Simulation summary

Calculations on zirconium at a substitutional site (Zr_{C}) in diamond (C) (charge -1, spin 1/2, about D2d symmetry, nucleus: C with 4 C at 1.53 to 1.57 Å, 2.96 Å from the atom with the most spin, mean of 8 alike) with PBEsol on HSE06 geometries yield an A_iso(¹³C) of 9.17 MHz, an anisotropic ¹³C HFC A_aniso (A∥ = A_iso + 2A_aniso) of 0.37 MHz and a local spin population from Voronoi analysis of 0.010 electrons.
Calculations on interstitial silver (Ag_{i}) in 4H-SiC (4H polytype, charge 0, spin 1/2, about Cs symmetry, nucleus: C with 4 Si at 1.88 to 1.90 Å, 2.88 Å from the atom with the most spin, mean of 2 alike) with PBEsol on HSE06 geometries (remark: this charge is never the stable one) yield an A_iso(¹³C) of 12.5 MHz, an anisotropic ¹³C HFC A_aniso (A∥ = A_iso + 2A_aniso) of 2.75 MHz and a local spin population from Voronoi analysis of 0.034 electrons.